At the r²SCAN+rVV10//rev-vdW-DF2 level, Me-amd* + H2O* → HMe-amd* + OH* on the Ir(111) surface (HMe-amd: N,N'-dimethylacetamidine, Me-amd: N,N'-dimethylacetamidinate) (remark: the same calculation in rev-vdW-DF2 missed its lab check) shows an activation energy Ea (reference: reactants adsorbed separately) of 0.37 eV.
At the optB88-vdW//rev-vdW-DF2 level, the reaction Ni(tmeda)Cl2* + Si* → Ni(tmeda)Cl* + SiCl* on Si-terminated NiSi2(111) (tmeda: tetramethylethylenediamine) (remark: the same calculation in rev-vdW-DF2 missed its lab check; further bonds break past the saddle) shows an activation energy Ea (reference: reactants adsorbed separately) of 0.73 eV.
According to optB88-vdW//rev-vdW-DF2, TaNCl3_ad + H_ad → TaNCl2_ad + HCl_ad on TaN(10-11) (ε phase, N-terminated) (remark: the same calculation in rev-vdW-DF2 missed its lab check; probably too high; only an estimate, as no saddle converged; a reactant or product has no intact minimum) has an activation energy Ea (reference: reactants adsorbed separately) of 3.11 eV.
At the RPBE//rev-vdW-DF2 level, the reaction cyclo[CCHCHCHCHCH]* + O* → cyclo[CCCHCHCHCH]* + OH* on Mo(321) shows an activation energy Ea (reference: reactants adsorbed separately) of 1.21 eV.
At the r²SCAN+rVV10//rev-vdW-DF2 level, CH(ad) + O(ad) → C(ad) + OH(ad) on (111)-oriented Rh (remark: the same calculation in rev-vdW-DF2 missed its lab check; the slab's lower magnetic state isn't used) shows an activation energy Ea (reference: reactants adsorbed separately) of 1.93 eV.
At the RPBE//rev-vdW-DF2 level, the reaction RhF6* + AlCl2* → RhF5* + AlCl2F* on Al/Rh-terminated RhAl(110) (remark: only an estimate, as no saddle converged; the top lies below the separated reactants or products) shows an activation energy Ea (reference: reactants adsorbed separately) of -1.02 eV.
According to optB88-vdW//rev-vdW-DF2, the reaction Al(CH3CH(CH2)CH3)3Cl* + TiCpCl2* → Al(CH3CH(CH2)CH3)2Cl* + Ti(CH3CH(CH2)CH3)CpCl2* on Al-terminated Al3Ti(110) (remark: the same calculation in rev-vdW-DF2 missed its lab check; further bonds break past the saddle) has an activation energy Ea (reference: reactants adsorbed separately) of 1.68 eV.
According to r²SCAN+rVV10//rev-vdW-DF2, H* + Ru(C2H5)Cl3* → C2H6* + RuCl3* on Al-terminated RuAl(100) (remark: the same calculation in rev-vdW-DF2 missed its lab check; a lower minimum lies just before the saddle) has an activation energy Ea (reference: reactants adsorbed separately) of 0.56 eV.
At the r²SCAN+rVV10//rev-vdW-DF2 level, the surface reaction CH3N(CH)CH3* + O* ⟶ CH3N(C)CH3* + OH* on the W(110) slab (remark: the same calculation in rev-vdW-DF2 missed its lab check) shows an activation energy Ea (reference: reactants adsorbed separately) of 1.27 eV.
According to r²SCAN+rVV10//rev-vdW-DF2, the surface reaction CHNC(CH3)NC* + O* ⟶ CNC(CH3)NC* + OH* on the Co(0001) slab (remark: the same calculation in rev-vdW-DF2 missed its lab check; its magnetic state may differ from rev-vdW-DF2's) has an activation energy Ea (reference: reactants adsorbed separately) of 1.28 eV.
According to optB88-vdW//rev-vdW-DF2, I* + SiH4* → HI* + SiH3* on Si-terminated NbSi2(10-12) (remark: the same calculation in rev-vdW-DF2 missed its lab check; a lower path, on which other bonds change too, may exist) has an activation energy Ea (reference: reactants adsorbed separately) of 1.61 eV.
At the optB88-vdW//rev-vdW-DF2 level, the reaction hfac* + O* → CF3C(O)CC(CF3)O* + OH* on Ru(0001) (hfac: hexafluoroacetylacetonate) (remark: the same calculation in rev-vdW-DF2 missed its lab check; a much lower path may exist) shows an activation energy Ea (reference: reactants adsorbed separately) of 1.90 eV.